DFT results

## coincidence interface of Mo(110) with N-terminated wurtzite AlN(000-1), 6:5 coincidence cell, rotation angle 19.5°, AlN strained by 1.4% and -0.6%
r²SCAN results
remark: an idealized interface
shortest Mo-Al distance across the interface: 2.73 angstrom
shortest Mo-N distance across the interface: 2.14 angstrom